First-principles data

Compound, Symmetry, Case, Theory, Remark, Result
Na4GaBr5, I4/m, -, DFT (r2SCAN), -, lowest optical phonon at the zone centre (negative if imaginary) 29.53 cm⁻¹
tetragonal Mo₃TaW₂, P4mm, -, PET-OMat-S (machine-learned potential), -, lowest optical phonon at the zone centre (negative if imaginary) 85.17 cm⁻¹
rhombohedral CaLa₂O₆Ti, R3, -, SevenNet-l3i5 (machine-learned potential), -, lowest optical phonon at the zone centre (negative if imaginary) 92.78 cm⁻¹
monoclinic Br₂Cl₂HgNa₂, C2, -, DFT (r2SCAN), -, lowest optical phonon at the zone centre (negative if imaginary) -35.91 cm⁻¹
orthorhombic BrIS₂Sc₂, Pmm2, -, rVV10, -, lowest optical phonon at the zone centre (negative if imaginary) 58.60 cm⁻¹
TlLiZn3O4, Cm, on the lattice of TlLiCd3O4, DFT (PBEsol), -, lowest optical phonon at the zone centre (negative if imaginary) 23.43 cm⁻¹; long-wavelength refractive index (mean over directions) 2.302
CaZrB4, P6/mmm, -, BEEF-vdW, -, lowest optical phonon at the zone centre (negative if imaginary) 194.2 cm⁻¹
Si4GeSn3, Cmm2, "+4.5% biaxial strain in the (001) plane, other dimensions held", PET-MAD-S 1.6 (machine-learned potential), -, lowest optical phonon at the zone centre (negative if imaginary) 70.89 cm⁻¹
Ti2Cu, P21/m, -, PET-MAD-S 1.6 (machine-learned potential), doubtful, lowest optical phonon at the zone centre (negative if imaginary) 87.08 cm⁻¹
orthorhombic S₈Ta₂VW, Pmm2, -, r2SCAN+D3(BJ), -, lowest optical phonon at the zone centre (negative if imaginary) 24.08 cm⁻¹
tetragonal AsB₂P, P4̄m2, at 8 GPa, DFT (PBEsol), -, lowest optical phonon at the zone centre (negative if imaginary) 242.7 cm⁻¹
tetragonal Al₆AsP₅, P4̄m2, -, DFT (PBEsol), -, lowest optical phonon at the zone centre (negative if imaginary) 76.49 cm⁻¹; mean electronic relative permittivity 8.537; mean lattice thermal conductivity at 300 K 42.03 W/(m K); lattice thermal conductivity across the c axis at 300 K 48.23 W/(m K); lattice thermal conductivity along the c axis at 300 K 29.62 W/(m K); mean lattice thermal conductivity at 300 K with a single isotope of each element 42.03 W/(m K)
monoclinic Ge₃S₂Sn₂Te₃, Cm, "+1% uniaxial strain along [100], other dimensions held", DFT (PBEsol), -, lowest optical phonon at the zone centre (negative if imaginary) 37.50 cm⁻¹
monoclinic Be₂P₃Pb₂Sb, C2, -, hybrid DFT (HSE06), -, lowest optical phonon at the zone centre (negative if imaginary) 65.00 cm⁻¹
cubic Co₂NbZn, Fm3̄m, +1.2% biaxial strain in the (001) plane, DFT (PBEsol), -, lowest optical phonon at the zone centre (negative if imaginary) 197.0 cm⁻¹
tetragonal Br₂CaClSbSr₂, P4/mmm, -, rev-vdW-DF2, -, lowest optical phonon at the zone centre (negative if imaginary) 30.08 cm⁻¹
monoclinic AgS₆Sb₃, C2/m, -, HISS, -, lowest optical phonon at the zone centre (negative if imaginary) 21.77 cm⁻¹
rhombohedral CrF₆Hg, R3̄, -, DFT (PBEsol), -, lowest optical phonon at the zone centre (negative if imaginary) 94.99 cm⁻¹
orthorhombic Hf₂O₈SnV, Cmm2, -, DFT (PBEsol), -, lowest optical phonon at the zone centre (negative if imaginary) 83.16 cm⁻¹
orthorhombic B₄Co₂Ta, Immm, -, DFT (PBEsol), -, lowest optical phonon at the zone centre (negative if imaginary) 172.1 cm⁻¹; electron-phonon coupling constant λ 0.157; electrons' mean free path at 300 K 17.01 nm
WSi2C3, Imm2, -, PET-OMat-S (machine-learned potential), -, lowest optical phonon at the zone centre (negative if imaginary) 146.0 cm⁻¹
tetragonal Cd₂MgSe₄Zn, P4̄2m, -, DFT (PBEsol), -, lowest optical phonon at the zone centre (negative if imaginary) 41.28 cm⁻¹
tetragonal AlCu₂Pt, I4̄m2, on the lattice of PtNi2Al, EAM (force field), -, lowest optical phonon at the zone centre (negative if imaginary) 128.8 cm⁻¹
monoclinic Br₂CaF₄SbTl, C2, -, DFT (r2SCAN), -, lowest optical phonon at the zone centre (negative if imaginary) -79.99 cm⁻¹; mean electronic relative permittivity 3.345; long-wavelength refractive index (mean over directions) 1.829
tetragonal MgNaO₄P, I4̄, at 20 GPa, hybrid DFT (HSE06), -, lowest optical phonon at the zone centre (negative if imaginary) 139.2 cm⁻¹
orthorhombic ordered Sc₀.₆₂₅Al₀.₃₇₅N, Pmmm, -, DFT (PBEsol), -, lowest optical phonon at the zone centre (negative if imaginary) 144.1 cm⁻¹
H2SO4, C2/c, -, HSE06+D3(BJ), -, lowest optical phonon at the zone centre (negative if imaginary) 50.12 cm⁻¹
orthorhombic Pd₅V, Cmmm, -, DFT (PBEsol), -, lowest optical phonon at the zone centre (negative if imaginary) 123.7 cm⁻¹
cubic IrNbPb, F4̄3m, -, optB88-vdW, -, lowest optical phonon at the zone centre (negative if imaginary) 157.9 cm⁻¹
tetragonal ordered AuMg₀.₅Zn₀.₅, P4/mmm, on the lattice of Au2AgZn, DFT (r2SCAN), -, lowest optical phonon at the zone centre (negative if imaginary) 53.54 cm⁻¹
Lu2MoO6, I-42m, -, PET-MAD-S 1.6 (machine-learned potential), -, lowest optical phonon at the zone centre (negative if imaginary) 71.08 cm⁻¹
GaAl2BAs4, Amm2, -, GFN1-xTB (tight binding), -, lowest optical phonon at the zone centre (negative if imaginary) 16.28 cm⁻¹